Computed values

With r2SCAN+D3(BJ), we obtain for trigonal In₂SnGeTe₆ [P31m] a frequency of the highest optical mode at Γ in the computed cell of 251.8 cm^-1 and an enthalpy of mixing ΔH_mix from the P-31m end members InGeTe₃ and InSnTe₃ of 2.794 meV atom⁻¹.

With r2SCANh, we obtain for RbCdP [P4/nmm] a calculated lowest direct band-gap energy E_dir of 1.444 eV.

With rev-vdW-DF2, we obtain for tetragonal B₂PAs [I-42d] (-3% uniaxial strain parallel to [110]) a calculated lowest direct band-gap energy E_dir of 1.183 eV.

Calculations on monoclinic CsTl₂TaO₄ [Cm] with PBEsol yield a directionally averaged hole effective mass (harmonic mean) of 1.428 m₀.

Calculations on monoclinic Ag₃Al₅ [P2/m] with PET-MAD-S 1.6 (machine-learned potential) (remark: without LO-TO splitting) yield a highest-frequency Γ mode without LO–TO splitting of 306 cm^-1.

With HSE06, we obtain for K2CaMgAs2 [P-4m2] a calculated lowest direct band-gap energy E_dir of 1.948 eV, a shear modulus (VRH average) of 15.89 GPa, a VRH Young's modulus of 39.83 GPa, a C11 of 56.57 GPa, a C12 of 10.51 GPa and a C13 of 16.22 GPa.

With HISS+SOC, we obtain for trigonal RbHgAlF₆ [P312] (in the unit cell of RbHgGaF₆) a calculated lowest direct band-gap energy E_dir of 6.074 eV.

Calculations on rhombohedral AuBiS₂ [R-3m] (biaxially strained by +0.75% in the (0001) plane) with r²SCAN yield an atomic volume of 28.9 Å³/atom.

Calculations on rhombohedral PbB₂SnO₆ [R-3] (+2% uniaxial strain parallel to [0001]) with PBEsol yield a static dielectric constant κ of 15.5.

Calculations on triclinic NaAg₂BiBr₃Cl₃ [P1] with HSE06 yield a calculated band-gap energy of 3.69 eV.

With r²SCAN, we obtain for trigonal Ge₄Te₇Se [P3m1] a bulk modulus B of 48 GPa.

With PBEsol, we obtain for rhombohedral TiW₂N₃ [R32] an atomic volume of 9.8 Å³/atom.